When Sr2ZnTaO5F(10-1) (Pc, #7) is calculated with DFT (r2SCAN), the surface energy is 1.08 J/m2.

We ran r2SCAN+rVV10 on CdZn2S3 (Cc, #9) and found that its density is 4.46 g/cm³, its energy above competing phases is 9 meV/atom and its cohesive energy is 3.22 eV/atom.

When Mg2SbI (I-42d, #122) is calculated with hybrid DFT (HSE06), the calculated band gap is 2.29 eV.

We ran hybrid DFT (HSE06) on Mg3Be8Al6GeSiN16 (P3m1) and found that its least vertical distance from the electrons' band to the next, near its edge, in HSE06, up to 5 eV is 0.14 eV.

When SrSmMnO4 (I4mm, #107) is calculated with r2SCAN+U, the energy of formation is -3.01 eV/atom.

We ran r2SCAN+rVV10 on ZrS2 (P21/m, #11) and found that its density is 4.36 g/cm³, its energy above competing phases is 312 meV/atom, its cohesive energy is 5.53 eV/atom and its states at Fermi level is 0.29 per eV per atom. Measurements on ZrS2 (P-3m1) find a cohesive energy of 5.98 eV per atom (heats of formation). Measurements on ZrS2 (phase not stated) find a density of 3.87 g/cm³ (hexagonal).

When PdPt3Pb4 (P-3m1) is calculated with DFT (r2SCAN), the density is 14.20 g/cm³, the energy above competing phases is -1 meV/atom, the cohesive energy is 4.36 eV/atom and the states at Fermi level is 0.46 per eV per atom.

When Mg2Zn (P-3) is calculated with DFT (r2SCAN), the energy of formation is -0.05 eV/atom.

We ran r2SCAN+rVV10 on PbBi3Te6 (R-3m) and found that its shear modulus is 11 GPa and its Young's modulus is 30 GPa.

When the (310) surface of BeGaSiN3 (Cc) is calculated with DFT (r2SCAN), the surface energy is 2.45 J/m2.

When CsLi17VSb5S24 (P1, #1) is calculated with r2SCAN+rVV10, the bulk modulus is 25 GPa.

When AgBi2Te4(0001) (P-3m1, #164) is calculated with r2SCAN+rVV10, the surface energy is 0.16 J/m2.

When ZnSc2Ga2O7 (P63mc, #186) is calculated with DFT (r2SCAN), the volume is 11.2 Å³/atom.

When TaO(AsO4) (C2/c, #15) is calculated with DFT (r2SCAN), the volume is 13.6 Å³/atom.

We ran DFT (r2SCAN) on YAlO3 (C2/c, #15) (remark: without LO-TO splitting) and found that its top optical phonon is 757 cm-1.

We ran the study of adsorption in HSE06+D4 (starting from r2SCAN's structures) on ZnAl2SiAs4(210) (Pmn21, #31) (slab: large) and found that its adsorption energy of H by HSE06+D4 is -0.10 eV.

When Mg8Ni15RhO24 (Cm, #8) is calculated with r2SCAN+U, the net moment is 0.65 μB/atom.

When ScHf3Ni12 (Im-3m, #229) is calculated with DFT (r2SCAN), the energy of formation is -0.47 eV/atom.

We ran DFT (r2SCAN) on Ta3W5Mo4 (C2/m, #12) and found that its energy of formation is -0.12 eV/atom.

We ran r2SCAN+U+rVV10 on CrWO6 (P-1, #2) and found that its calculated least direct gap is 1.35 eV.

We ran DFT (r2SCAN) on a neutral Li vacancy in Li3Ag9Te2 (P-3) (Li-rich) and found that its defect formation energy is 1.62 eV.

When GeSiS3 (Pc, #7) is calculated with r2SCAN+rVV10, the density is 2.71 g/cm³, the energy above competing phases is 41 meV/atom and the cohesive energy is 4.14 eV/atom.

We ran DFT (r2SCAN) on TiCoGa5 (P4/mbm, #127) and found that its bulk modulus is 106 GPa.

When NaGdAg8Cd2Sn4Se8S8(021) (C2, #5) is calculated with r2SCAN+rVV10, the surface energy is 0.50 J/m2.

When Ca7Al4Ge6 (Cmmm) is calculated with DFT (r2SCAN), the net moment is 0.00 μB/atom.

When W3SbSe5 (Cm, #8) is calculated with r2SCAN+rVV10 (remark: the magnetic order is undecided), the largest atomic moment is 0.16 μB, the magnetisation is 0.01 T, the size of the spin polarisation at Fermi level is 25 % and the lead of parallel spins over the best other order is 0.0 meV per magnetic atom.

We ran a learned potential (on structures that it relaxed and DFT didn't) on Ca3In2Si3O12 (Ia-3d, #230) (ion: Li, by: interstitial, directions: 1) and found that its migration barrier for interstitial Li along the easiest path, by a learned potential is 0.40 eV.

We ran DFT (r2SCAN) on Ni3Ir13(001) (Amm2, #38) and found that its surface energy is 2.43 J/m2.

We ran DFT (r2SCAN) on Pd4Ge3As9 (R3) and found that its energy of formation is -0.23 eV/atom.

When GdGaO3 (Pnma) is calculated with hybrid DFT (HSE06), the static permittivity is 20.4.

We ran DFT (r2SCAN) on Na2IrN (Immm, #71) (elements: metals) and found that its energy of the cheapest swap of two unlike atoms is 3.37 eV.

We ran DFT (r2SCAN) on ZrCu2Si2 (Cmcm, #63) and found that its shear modulus is 84 GPa and its Young's modulus is 208 GPa.